Calculations on substitutional Mg at the Σ5(210)[001] symmetric tilt grain boundary in fcc Cu (one magnesium atom for every 0.14 nm² of grain boundary, elongated normal to it at 0 K with transverse dimensions constrained, 30-site bicrystal of least width 3.6 Å, boundaries separated by 12 Å, strain based on the clean bicrystal's length, positive values tensile) with RPBE yield a normal stress at 18% strain of 10.8 GPa, a normal stress at 18.75% strain of 10.8 GPa and a normal stress at 19.5% strain of 10.7 GPa.